crystal; space group; system; theory; remark; result
Pt2AgAu; P2/m; +2% biaxial strain in the (001) plane, other dimensions held; PBEsol; without LO-TO splitting; ω_max(Γ) 182 cm-1
InGa2Te2Se; Cm; -; PBEsol+D3(BJ); -; harmonic average of the effective mass of holes over crystal directions 0.538 m0
BaAgSi; P63/mmc; on the lattice of BaCuSi; PBEsol; -; "phonon-limited in-plane resistivity ρab at 300 K 27.42 μΩ cm; ρc (phonon-limited, 300 K) 158.5 μΩ cm; total EPC strength λ 0.670; average distance an electron travels between collisions at 300 K 3.930 nm"
Sr3Sc2Li2O5Se2; I4/mmm; -; LDA; -; electron effective mass m* 0.44 m0